With DFT-r2SCAN, we obtain for Ni2TlP2 [I4/mmm, tetragonal] a formation energy of -0.28 eV/atom.
Calculations on Zr4Fe7Si [P-3m1, trigonal] with DFT-r2SCAN yield a magnetic moment of 1.01 μB/atom.